titanium trisulfide (P2_1/m), Rh-on-S substitution (Rh_S) (site 2 of 3), site fraction 1/24 by r2SCAN+D3(BJ)-ATM → total spin magnetic moment of the cell 1.044 μB, maximum spin magnetic moment on a single atom 0.698 μB
BaFeCuGa5 (C2/m) by PBEsol → E_form -0.27 eV/atom
CoWP2 (P6_3/mmc) by r²SCAN → calculated band gap 0.00 eV
TiSe5 (Cmcm) by rVV10 → E_form -0.52 eV/atom
TaFe (Pm-3m), (110) surface, 6.4 Å film by r²SCAN (remark: doubtful) → E_vac − E_F 4.49 eV
Ti4CrAlN2 (P-6m2), (11-20) surface, 5.9 Å film by HSE06 (remark: doubtful) → calculated band gap 0.00 eV
TaNi3 (Pm-3n), neutral Ta vacancy, 32-atom cell, Ni-rich by r²SCAN → formation enthalpy 3.46 eV
CoPt5Ni4 (110) (P4/mmm), 5.7-Å-thick slab by AM05 → magnetic moment per atom 0.69 Bohr magnetons per atom
delafossite copper aluminum oxide (11-20) (R-3m), 8.5-Å-thick slab by r2SCAN+D3(BJ) → ionization energy 4.65 eV
LaFe2 (Fd-3m), neutral interstitial O atom (O_i), iron-rich, 24 atoms/cell by HSE06 (remark: doubtful: it includes the strain energy of another functional's geometry) → formation enthalpy -1.76 eV
Ti3VC2N2 (C2/m) by PBEsol → E_form -1.29 eV/atom
ordered TiBr2I0.5Cl0.5 (Pm) by rVV10 (remark: doubtful: the cell and its end members may not have kept one structure) → enthalpy of mixing ΔH_mix from the Ama2 end members TiBr2I and TiBr2Cl 0.204 meV/atom
Ag3AuSn2Ti2Te8 (C2) by PBEsol → enthalpy of mixing ΔH_mix from the Fmm2 end members Ag2SnTiTe4 and Au2SnTiTe4 0.554 meV/atom
MgIn2P2 (P6_3/mmc), Sn-on-P substitution (Sn_P), site fraction 1/16 by HSE06 → DOS within ~0.4 eV of E_F 0.095 states/eV per atom
Ti4Mo3Al9 (P4/mmm), neutral Mo vacancy defect (Vac_Mo) (site 2 of 2), simulation box of 32 atoms by rSCAN → DOS within ~0.4 eV of E_F 0.615 states/eV per atom
Sr2UNiO6 (Fm-3m) by PBEsol → VRH Poisson's ratio 0.337, polycrystalline longitudinal sound velocity 5.386 km s⁻¹, isotropic aggregate V_S 2.672 km s⁻¹, Debye temperature Θ_D from the average sound velocity 376.7 K
TiMo2TaSi4 (Pmm2), neutral Si vacancy defect (Vac_Si) (next to 4 Mo, 6 Si, 1 Ta and 1 Ti), simulation box of 32 atoms by r²SCAN → DOS within ~0.4 eV of E_F 0.510 states/eV per atom
Zr4Ta3Nb4VN4 (I4mm) by r²SCAN → volume 15.1 Å^3/atom
Mg3Zr4, (101) film, about 9 Å thick ({771} on the underlying cubic axes) by PBEsol → DOS within ~0.2 eV of E_F 1.110 states/eV per atom
BaScAuTe3 (P2_1/m) by rev-vdW-DF2 (remark: doubtful: it includes the strain energy of another functional's geometry) → E_form -1.13 eV/atom
Ga3Al2N2As3 (R3m) by HSE03 → DOS within ~0.2 eV of E_F 0.066 states/eV per atom
Ta5Mo2, (0001) film, about 13 Å thick ({111} on the underlying cubic axes), with W for the outermost Ta by r²SCAN → DOS within ~0.2 eV of E_F 0.904 states/eV per atom
Ta2WC3 (I4/mmm) by r2SCAN+rVV10+SOC → DOS within ~0.2 eV of E_F 0.366 states/eV per atom
Bi2Sb2Ga2Te9 (C2/m) by SG4 → DOS within ~0.4 eV of E_F 0.249 states/eV per atom
Po3Bi2 (R-3m), nanosheet, number of layers: 1 by HSE06+D3(BJ) → calculated band gap 0.84 eV
Rh2Al3 (0001) (P-3m1), 10.2-Å-thick slab by r2SCAN+SOC → calculated band gap 0.00 eV
IrInO4 (I4_1md), neutral In vacancy defect (Vac_In), simulation box of 24 atoms by TM → DOS within ~0.4 eV of E_F 0.617 states/eV per atom
PtNi2Ag3O6 (C2/m) by PBEsol → DOS within ~0.4 eV of E_F 0.338 states/eV per atom, spin polarisation in the vicinity of the Fermi level 79.78 %, G_Hill 36.84 GPa, Young's modulus (Voigt–Reuss–Hill average) 102.6 GPa, maximum spin magnetic moment on a single atom 1.122 μB, VRH Poisson's ratio 0.392
BaFeAl3 (Pm-3m), Cu substituting for Fe, 1 in 7 by r²SCAN → unit-cell edge length a 4.703 Å, mean distance between the dopant and its 6 nearest neighbours 2.448 Å, change in average atomic volume 1.106 %
Co2B (I4/mcm), P substituting for B, 25% P by r2SCAN+rVV10 → DOS within ~0.4 eV of E_F 0.756 states/eV per atom, spin polarisation in the vicinity of the Fermi level -65.06 %, total spin magnetic moment of the cell 9.733 μB, maximum spin magnetic moment on a single atom 1.323 μB
Ca2AgSi3 (Fmmm), Sn-on-Si substitution (Sn_Si) (site 2 of 2), site fraction 1/12 by PBEsol → DOS within ~0.4 eV of E_F 0.256 states/eV per atom
IrPt2AgO6 (R3) by r²SCAN → E_form -0.40 eV/atom